First-principles data

Within PBEsol+DMFT at 600 K with a fixed double counting, HgCr₂S₄ (space group Fd3̄m, No. 227) is found to have a magnetic ions' share of the states at the poorer edge of the gap by DMFT, taken as 0 if there is no gap or a wide band sets it of 26 %.
Within r²SCAN+rVV10, a (001)-oriented surface of KAg₄F₅ (space group I4/m, No. 87) is found to have a surface energy of 0.38 J/m².
Within PBEsol+DMFT at 600 K with a fixed double counting, CoNb₃S₆ (space group P6₃22, No. 182) is found to have a magnetic ions' share of the states at the poorer edge of the gap by DMFT, taken as 0 if there is no gap or a wide band sets it of 0.00 %.
TiV₂O₄ (space group Cmmm, No. 65) was studied in r²SCAN+U, where its shear modulus equals 80.7 GPa and its Young's modulus equals 200 GPa.